Simulation summary

At the r2SCAN+rVV10 level, PdGe3Te4 (Imm2, No. 44) shows a DOS at the Fermi level (SOC included) of 0.28 per eV per atom. According to r²SCAN, Mg2Ir2Zn3 (C2/m, No. 12) has a DOS at the Fermi level (SOC included) of 0.25 per eV per atom and a cohesive energy Ec including the spin-orbit interaction of 3.25 eV/atom. According to r²SCAN, CoIr4Ga3 (I4/mmm, No. 139) has a DOS at the Fermi level (SOC included) of 0.20 per eV per atom. According to r²SCAN, ZrTiCu2Sn4 (P4mm, No. 99) has a DOS at the Fermi level (SOC included) of 0.57 per eV per atom. At the r²SCAN level, Ca2Pd4Bi3 (Cmce) shows a DOS at the Fermi level (SOC included) of 0.35 per eV per atom. At the r2SCAN+U level, Li4Cr3Sn5O16 (Cm, No. 8) shows a DOS at the Fermi level (SOC included) of 0.02 per eV per atom. At the r²SCAN level, W4MoCr (P4/mmm, No. 123) shows a DOS at the Fermi level (SOC included) of 0.47 per eV per atom. According to r²SCAN, LaPdPtZn2 (Imm2) has a DOS at the Fermi level (SOC included) of 0.49 per eV per atom.